Simulation summary

Q: What does ωB97X-D3(BJ) give for the transition state of the gas-phase ligand exchange Ni(acac)2 + Al(CH3)3 → Ni(acac)(CH3) + Al(acac)(CH3)2 (triplet path, step 2 of 2; acac: acetylacetonate)?
A: The Ni–O distance (bond broken in the reaction) is 2.00 Å, the Ni-O Mayer bond order (bond broken by the reaction) is 0.72, the Al–C distance (bond broken in the reaction) is 2.46 Å, the Al-C Mayer bond order (bond broken by the reaction) is 0.41, the Ni–C distance (bond formed in the reaction) is 2.08 Å and the Mayer bond order of the Ni–C bond formed in the reaction is 0.71.